Calculated properties

* fluorinated β-Ga₂O₃(010), θ(F) = 11.6 nm⁻², ligand transfer F* + AlCl(CH3)2 → Cl* + AlF(CH3)2, which hands Cl to a top Ga atom (originally bonded to 3 F and 2 O; already with 2 Cl in place of as many F), 1.37 nm² cell: ωB97M-V//r2SCAN+rVV10 (remark: not checked against measurements; the surface is metastable, as it has a lower form) energy of the deepest well located, relative to the separated reactants -2.87 eV
* zircon-type ZrSiO₄, silicon-site palladium: DD-RSH-CAM (remark: the carriers may be the host's own; a charge may not be stable) most positive stable charge 2 e
* amorphous InGaZnO₄ network, reaction Ga-O + HBr → Ga-Br + H-O of one molecule with one Ga-O bond, at one 1.84 Å bond picked as typical, with the attacked Ga bonded to 4 O, and the leaving O to 2 Ga and 1 Zn at angles of 115° and 122° to the bond, in the product: r2SCAN+rVV10 (remark: a learned potential made the glass; other bonds change too; the molecule splits at another bond first; the attacked bond doesn't fully break) net atomic charge on the attacked Ga (Bader) 1.91 e, AIM charge on the departing oxygen atom -1.29 e, net Bader charge on the reacting molecule's Br -0.57 e, Bader effective charge of the H atom that undergoes transfer 0.63 e
* the reaction SiHBr2* → SiHBr* + Br* on Si-terminated hexagonal MoSi2(10-11): optB88-vdW//rev-vdW-DF2 (remark: not checked against measurements; the surface itself rearranges; a bond is so stretched that an adsorbate may be little more than its pieces) reaction energy with each species adsorbed separately -0.59 eV